compound & method & remark & Schottky barrier height for electrons [eV] & Schottky barrier height for holes [eV] \\
\hline
cubic TiRu(110)/tetragonal AlInAs$_{2}$(100) [zincblende (110)] & r2SCAN+rVV10 with HSE06 band edges & this method failed a lab check: a barrier's change between two metals on one substrate & 0.26 & 1.13 \\